Calculated properties

When BiVSe4 (P2/m) is calculated with PBE+D3(BJ), the energy of formation is -0.4 eV per atom. When rhombohedral GeSb2Te4 (R3m) is calculated with rev-vdW-DF2, the energy of formation is -0.1 eV per atom. In the lab, GeSb2Te4 (layered tetradymite-like, R-3m) shows a formation enthalpy of -79.14 kJ/mol (298 K, silver-saturated, extrapolated from 455-505 K, EMF of galvanic cells). We ran DFT (LDA) on Cd2SSe (Cm) (remark: doubtful: it includes the strain energy of another functional's geometry) and found that its energy of formation is -0.6 eV per atom. We ran PET-OMAD-S (machine-learned potential) on orthorhombic SnSi5Ge6 (Pmm2) and found that its energy of formation is 0.0 eV per atom. We ran MACE-MPA-0 (machine-learned potential) on rhombohedral ordered Sc0.6In0.4N (R-3m) and found that its energy of formation is -1.0 eV per atom. We ran DFT-PBE on orthorhombic PbZrO3 (Pnma) (remark: doubtful: it includes the strain energy of another functional's geometry) and found that its energy of formation is -2.5 eV per atom. When hexagonal Cu6GaBi (P-6m2) is calculated with DFT-PBE, the energy of formation is 0.1 eV per atom. We ran PET-MAD-S 1.6 (machine-learned potential) on orthorhombic In2GaBi3 (Imm2) and found that its energy of formation is -0.1 eV per atom. When trigonal ordered MoSe0.25Te1.75 (P3m1) is calculated with rev-vdW-DF2, the energy of formation is -0.3 eV per atom. We ran TPSS on monoclinic HgMnSSe (Cm) (remark: doubtful: it includes the strain energy of another functional's geometry) and found that its energy of formation is -0.3 eV per atom. When tetragonal YScP2 (P4/mmm) is calculated with DFT (LDA), the energy of formation is -1.6 eV per atom. When tetragonal ordered InP0.5Sb0.5 (P-4m2) is calculated with DFT-r2SCAN, the energy of formation is -0.3 eV per atom. When monoclinic TaVSe5 (P2/m) is calculated with DFT-PBEsol, the energy of formation is -0.3 eV per atom. When tetragonal SrAgMnAs2 (I-4m2) is calculated with DFT-PBEsol, the energy of formation is -0.5 eV per atom. When Hf3TiO8 (Amm2) is calculated with DFT-r2SCAN (remark: doubtful: it includes the strain energy of another functional's geometry), the energy of formation is -3.7 eV per atom. When cubic TiZn2 (Fd-3m) (Fd-3m input geometry) is calculated with PET-OMat-S (machine-learned potential), the energy of formation is -0.2 eV per atom. When BiSbSeTe2 (R3m) is calculated with r2SCAN+D3(BJ) (remark: doubtful: it includes the strain energy of another functional's geometry), the energy of formation is -0.3 eV per atom. We ran PET-OMAD-S (machine-learned potential) on trigonal SiGe2C (P3m1) (remark: doubtful: it includes the strain energy of another functional's geometry) and found that its energy of formation is 0.6 eV per atom. We ran SevenNet-l3i5 (machine-learned potential) on monoclinic Al3Nb3N8 (Pm) and found that its energy of formation is -1.0 eV per atom. We ran DFT-PBEsol on cubic MgCd2TeO6 (Fm-3m) and found that its energy of formation is -1.3 eV per atom. When Pb3HfSn2O9 (Cmmm) is calculated with LAK (remark: doubtful: it includes the strain energy of another functional's geometry), the energy of formation is -2.1 eV per atom. When orthorhombic WRu3O8 (Cmmm) is calculated with DFT-PBEsol, the energy of formation is -1.4 eV per atom. When PbSrHf2O6 (Fm-3m) is calculated with DFT-PBEsol, the energy of formation is -3.0 eV per atom. When Ta5V2C6Si (R3m) is calculated with DFT-r2SCAN, the energy of formation is -0.6 eV per atom. When HfZr2VN2 (Amm2) is calculated with DFT-PBE (remark: doubtful: it includes the strain energy of another functional's geometry), the energy of formation is -1.1 eV per atom. We ran DFT (LDA) on tetragonal PbGeO2 (P4/nmm) (remark: doubtful: it includes the strain energy of another functional's geometry) and found that its energy of formation is -1.2 eV per atom. We ran DFT-PBE on monoclinic InGaNAs (Pm) and found that its energy of formation is 0.0 eV per atom. We ran revTPSS on trigonal In3P2Sb (P3m1) (remark: doubtful: it includes the strain energy of another functional's geometry) and found that its energy of formation is -0.1 eV per atom. We ran DFT-r2SCAN on hexagonal YGaO3 (P63cm) and found that its energy of formation is -3.0 eV per atom. We ran PBE+D3 on trigonal Li2AuCl3 (P-3m1) and found that its energy of formation is -1.2 eV per atom. We ran PBE+D3(BJ) on hexagonal ordered In0.5Ga0.5Se (P63mc) and found that its energy of formation is -0.5 eV per atom. When trigonal HfZrVN3 (P3m1) is calculated with revTPSS (remark: doubtful: it includes the strain energy of another functional's geometry), the energy of formation is -1.5 eV per atom.